When Hf3N8Nb5 in Pmm2, No. 25 is calculated with PET-OMat-S (machine-learned potential), the volume per atom is 11 Å³ per atom. When MoReS2Se2 in P3m1, No. 156 (at 4.5 gigapascals) is calculated with PBE+D3(BJ), the volume per atom is 17 Å³ per atom.